First-principles data

1. amorphous SiO2 with 4.1 OH/nm², reaction [C11H19O2]* + HfCp(NMe2)3 → NMe2* + [C11H19O2]Hf(C5H5)(NMe2)2* (HfCp(NMe2)3 = (cyclopentadienyl)tris(dimethylamido)hafnium) at a full inhibitor layer of 2,2,6,6-tetramethyl-3,5-heptanedione (enol) (bound by Hthd + OH* → C11H19O2* + H2O; 1.4 per nm²), less one molecule per cell,, in-plane cell area 1.45 nm²: rev-vdW-DF2//r2SCAN+rVV10 (remark: not checked against measurements; an unconfirmed saddle; one patch of a glass that a learned potential made; the slab has a lower form) transition-state energy relative to the separated reactants 2.05 eV, activation barrier from the adsorbed state 2.98 eV